We ran r²SCAN on r²SCAN+rVV10 geometries on an O atom (bonded to O and 2 Zn of the surface) of adsorbed atomic O on hydroxylated wurtzite ZnO(0001) surface with 5.6 OH per nm² in bridge sites (coverage 0.92 × 10¹⁴ cm⁻²) (remark: the slab has an unscreened polarization field; a bond of the surface opens) and found that its Bader effective charge of oxygen in the ground state is -0.65 e.
When a Ga atom (bonded to 3 N at 1.93 to 1.94 Å; 2.0 Å from the defect's centre; 1.6 Å into the Al0.25Ga0.75N from the interface at the Ga face (0001) of GaN) at an N vacancy (charge +1; 1.0 Å into the Al0.25Ga0.75N from the interface at the Ga face (0001) of GaN) in a stack of Al$_{0.25}$Ga$_{0.75}$N coherently grown on (0001)-oriented GaN is calculated with PBEsol ΔSCF on HSE06 geometries (remark: atoms' shifts narrowly missed their lab check; one small model of the interface; the alloy is an ordered stand-in; includes this model's interface dipole), the Ga 2p binding energy minus its average over interior sites of the GaN without the defect is 0.64 eV, the Ga 2p binding energy shift due to initial-state effects, relative to the line averaged over the GaN interior before the defect is introduced is 1.01 eV and the ΔE$_{B}$(Ga 2p), final-state component, referred to the average line inside the GaN in the defect-free structure is -0.37 eV.
We ran DFT (PBEsol) on the band of the rock of CH2 bonded to C and N (mixed with the rock of CH3 bonded to C; the lower in wavenumber of 2 such; one mode per cell) at the reacting site after the step N-Hf(NH2)(NEtMe)2* + NH3 → N-Hf(NH2)2(NEtMe)* + HNEtMe (earlier: Hf(NEtMe)4 binds at N-H and loses NEtMe as HNEtMe, then NH3 replaces the grafted group's NEtMe with NH2, releasing HNEtMe) on NH$_{2}$/NH-terminated β-Si$_{3}$N$_{4}$(0001) (6.0 NH$_{2}$ nm⁻², 6.0 NH nm⁻²) (supercell cross-section 1.5 nm²) (remark: such values missed their lab check in r2SCAN+rVV10; the product may have lower forms) and found that its ω$_{harm}$ is 770 cm^-1.
When a pair made of C on the O site and P on the Si site in alpha-quartz silica (spin magnetic moments of 2 and 1 μB in charge states +1 and 0, respectively) is calculated with HSE06 hybrid DFT (remark: such energies were too low in their lab check), the E$_{em}$ for electron capture at q = +1 (vertical, if radiative) is 3.21 eV, the optical ionization energy (vertical) for electron detrapping from charge 0 is 5.92 eV, the classical (Franck-Condon) emission energy for radiative hole capture at charge 0 is 1.91 eV and the vertical absorption energy for exciting a valence band electron to the defect at charge +1 is 4.62 eV.
We ran LAK on r²SCAN geometries on an O atom (bonded to 1 In and 3 Zn; 2.96 Å from the defect) at an O vacancy holding one H (charge -1; as H on metal; the missing O was bonded to 3 In; nearest metals In at 2.1 Å, In at 2.2 Å, In at 2.3 Å, Zn at 3.1 Å and Zn at 3.2 Å) in amorphous indium zinc oxide with an atomic In:Zn ratio of 1:1 (remark: such values missed their lab check; a learned potential made the glass; it may ionize in a larger cell; metals trap two of the electrons, and in HSE06 such forms are almost never as stable as charge +1) and found that its ¹⁷O NMR quadrupolar coupling parameter C_Q is -1.38 MHz.
We ran HSE06 hybrid DFT on defect complex V_O + 2 H near the heterointerface of an amorphous La$_{2}$O$_{3}$ film on amorphous SiO$_{2}$ (1.8 Å deep in a-La$_{2}$O$_{3}$, measured from interface 1) (remark: one site in one model; not checked against measurements) and found that its E$_{b}$ (positive = bound) vs. 2 isolated interstitial H atoms 5.5 Å into a-La$_{2}$O$_{3}$, E$_{F}$ at the CBM of a-La$_{2}$O$_{3}$ is -0.57 eV.
We ran HSE06 ΔSCF on r²SCAN+rVV10 geometries on an N atom (in C7H11NTi; bonded to 2 C and Ti) of the adsorbed product of the step O-H* + O-Ti(C5H5)(NMe2)2* → (O)2Ti(C5H5)(NMe2)* + HNMe2 (earlier: TiCp(NMe2)3 binds at O-H and loses NMe2 as HNMe2) on hydroxylated anatase TiO$_{2}$(001) surface (4.7 terminal OH/nm²) (coverage 0.78 × 10¹⁴ cm⁻²) (remark: not checked against measurements; the real surface's full reconstruction is left out; the product may have lower forms) and found that its core-level N 1s binding-energy shift (relative to N bonded to 2 C and Ti in gaseous TiCp(NMe2)3) is 0.17 eV.
When a Zn atom (bonded to 4 O; 3.23 Å from the defect) at interstitial H (charge +1; as a hydroxyl; nearest metals Zn at 2.3 Å, Zn at 2.4 Å, In at 2.7 Å, Zn at 2.9 Å and Zn at 3.2 Å) in amorphous In-Zn oxide (In:Zn = 1:3) is calculated with LAK on r²SCAN geometries (remark: such values missed their lab check; a learned potential made the glass; includes a lasting rearrangement of the glass), the C_Q (e²qQ/h) of ⁶⁷Zn is -15.4 MHz.